Calculated properties

| Compound | Space group | Method | Imaginary part of the dielectric constant due to interband transitions at 0.5 eV | Imaginary part of the dielectric constant due to interband transitions at 0.75 eV | Imaginary part of the dielectric constant due to interband transitions at 1 eV | Imaginary part of the dielectric constant due to interband transitions at 1.25 eV | Imaginary part of the dielectric constant due to interband transitions at 1.5 eV | Imaginary part of the dielectric constant due to interband transitions at 2 eV |
|---|---|---|---|---|---|---|---|---|
| Ca2Pd3AgGe4 | P-4m2 | r²SCAN | 76 | 45 | 33 | 24 | 18 | 8.7 |